Simulation summary

With r2SCAN, of the electrons alone, at long wavelengths, we obtain for hafnyl fluoride (HfOF2) (#166) a refractive index of 1.593 and a birefringence of 0.028.

Calculations on ScSbO4 (#65) with r2SCAN, of the electrons alone, at long wavelengths yield a refractive index of 2.035 and a birefringence of 0.185.

Calculations on Na4Al3Ge3O12I (P-43n) with r2SCAN, of the electrons alone, at long wavelengths yield a refractive index of 1.569 and a birefringence of 0.000.

Calculations on Ti3Rb2O7 (#166) with PBEsol, of the electrons alone, at long wavelengths yield a refractive index of 2.058 and a birefringence of 0.120.

Calculations on ScKTe2 (#166) with PBEsol, of the electrons alone, at long wavelengths yield a refractive index of 2.922 and a birefringence of 0.761.

With r2SCAN, of the electrons alone, at long wavelengths, we obtain for KMg(CO3)F (P-6) a refractive index of 1.495 and a birefringence of 0.117.

With r2SCAN, of the electrons alone, at long wavelengths, we obtain for BiO(HCO2) (#11) a refractive index of 2.014 and a birefringence of 0.246.

With r2SCAN, of the electrons alone, at long wavelengths, we obtain for SrAu2O4 (I41/a) a refractive index of 2.417 and a birefringence of 0.350.

With r2SCAN, of the electrons alone, we obtain for LuLiO2 (#166) a refractive index of 1.921 and a birefringence of 0.206.

With r2SCAN, of the electrons alone, at long wavelengths, we obtain for V2NbAlO9 (#12) a refractive index of 2.294 and a birefringence of 0.232.

Calculations on SrMg2In2N4 (Cm) with r2SCAN, of the electrons alone, at long wavelengths yield a refractive index of 2.534 and a birefringence of 0.095.

With r2SCAN, of the electrons alone, at long wavelengths, we obtain for CaLiSb (#62) a refractive index of 3.004 and a birefringence of 0.040.

With r2SCAN, of the electrons alone, at long wavelengths, we obtain for rubidium tetrafluoroaluminate (RbAlF4) (#127) a refractive index of 1.422 and a birefringence of 0.012.

With r2SCAN, of the electrons alone, at long wavelengths, we obtain for Rb3Lu2As3O12 (#15) a refractive index of 1.689 and a birefringence of 0.033.

With r2SCAN, of the electrons alone, at long wavelengths, we obtain for sodium metaborate (NaBO2) (#167) a refractive index of 1.358 and a birefringence of 0.118.

With r2SCAN, of the electrons alone, at long wavelengths, we obtain for alpha-ruthenium tetraphosphide (#14) a refractive index of 3.986 and a birefringence of 0.143.